| Formula | Space group | Functional | Remark | Result | experiment |
|---|---|---|---|---|---|
| ScPdCuIn | F-43m | DFT (r2SCAN) | - | mean atoms-in-molecules (AIM) basin volume for Sc 10.8 Å3; mean atoms-in-molecules (AIM) basin volume for Pd 21.4 Å3; mean atoms-in-molecules (AIM) basin volume for Cu 16.4 Å3; mean atoms-in-molecules (AIM) basin volume for In 18.9 Å3 | - |
| Sr2Ni3CuGe4 | P-4m2 | DFT (r2SCAN) | - | partial DOS of Sr 4d states at EF per eV and Sr atom 0.42; partial DOS of Ni 3d states at EF per eV and Ni atom 0.57; partial DOS of Cu 3d states at EF per eV and Cu atom 0.16; partial DOS of Ge 4s states at EF per eV and Ge atom 0.037; partial DOS of Ge 4p states at EF per eV and Ge atom 0.46 | - |
| Ca2Ir2Al | Immm | DFT (r2SCAN) | - | imaginary part of the interband dielectric function at 3 eV 10; imaginary part of the interband dielectric function at 5 eV 5.3 | - |
| CuTa2Se5 | Cmcm | r2SCAN+rVV10 | - | Re(ε) at 633 nm 5.1; imaginary relative permittivity (2nk) at 633 nm 13 | - |
| C17H12F12N12 | I-4 | r2SCAN+rVV10 | - | E_form -0.47 eV atom⁻¹ | - |
| Ca5Ga2Sb6 | Pbam | r2SCAN+rVV10 | - | energy above the convex hull 0.0 meV per atom; E_coh 3.53 eV atom⁻¹; crystal density 4.76 g/cc; spin-orbit-corrected formation energy per atom -0.921 eV atom⁻¹ | density = 4.7 g/cm³ (orthorhombic, from X-ray cell) |
| Sr4Au5Ge2 | P2/m | DFT (r2SCAN) | - | worst-axis ρ0λ 40.3 ×10⁻¹⁶ Ω m² | - |
| Pu2Rh2In | P4/mbm | DFT (r2SCAN) | metallic, and in good metals electrons carry most of the heat | Pugh's ductility index (B/G) 3.72; longitudinal elastic wave velocity (vl) 3.34 km/s; transverse acoustic velocity 1.49 km/s; Debye sound velocity vD 1.68 km/s; Debye temperature 180 K; minimum phonon thermal conductivity 0.46 W/(m·K) | - |